## Sr5OSe4 [I4, No. 79]
HSE06 results
computed direct band gap: 3.62 eV
computed fundamental gap including spin–orbit effects: 3.17 eV
computed lowest direct bandgap including spin-orbit interaction: 3.49 eV

## CsNiIrF6 [Imma, No. 74]
r2SCAN+U results
computed direct band gap: 2.17 eV
computed fundamental gap including spin–orbit effects: 1.95 eV

## SbH2Cl6 [C2/c, No. 15]
HSE06 results
computed direct band gap: 0.92 eV
computed fundamental gap including spin–orbit effects: 0.90 eV

## Tl2ReF6 [P-3m1, No. 164]
HSE06 results
computed direct band gap: 4.06 eV

## BaGe2O5 [Cmce, No. 64]
HSE06 results
computed direct band gap: 3.91 eV
computed fundamental gap including spin–orbit effects: 3.91 eV

## SrCa6O(PO4)4 [R-3m, No. 166]
HSE06 results
computed direct band gap: 5.95 eV
computed fundamental gap including spin–orbit effects: 5.95 eV

## Fe2HfGe [Fm-3m, No. 225]
HSE06 results
computed direct band gap: 1.65 eV
computed fundamental gap including spin–orbit effects: 0.69 eV

## Na3LuBr6 [P-31c, No. 163]
HSE06 results
computed direct band gap: 5.83 eV
computed fundamental gap including spin–orbit effects: 5.65 eV
computed lowest direct bandgap including spin-orbit interaction: 5.65 eV

## TiTaO4 [I4_1md, No. 109]
HSE06 results
computed direct band gap: 2.09 eV
computed fundamental gap including spin–orbit effects: 2.04 eV

## K3AgMo2O8 [P-3m1]
HSE06 results
computed direct band gap: 4.87 eV
computed fundamental gap including spin–orbit effects: 4.73 eV

## KMgPuCl6 [P-31c, No. 163]
HSE06 results
computed direct band gap: 3.67 eV

## KTlSc2S4 [P-6m2, No. 187]
r2SCAN results
computed direct band gap: 2.48 eV
computed fundamental gap including spin–orbit effects: 1.58 eV

## NaTl3F6 [Fm-3m]
HSE06 results
computed direct band gap: 4.87 eV
computed fundamental gap including spin–orbit effects: 4.80 eV
computed lowest direct bandgap including spin-orbit interaction: 4.80 eV

## BaSn2BrF5 [P4/nmm, No. 129]
HSE06 results
computed direct band gap: 3.81 eV
computed fundamental gap including spin–orbit effects: 3.42 eV
computed lowest direct bandgap including spin-orbit interaction: 3.76 eV

## C12H10O4S2 [P-1, No. 2]
HSE06 results
computed direct band gap: 2.82 eV
computed fundamental gap including spin–orbit effects: 2.78 eV

## C14H10FN3O [P-1, No. 2]
HSE06 results
computed direct band gap: 2.50 eV
computed fundamental gap including spin–orbit effects: 2.48 eV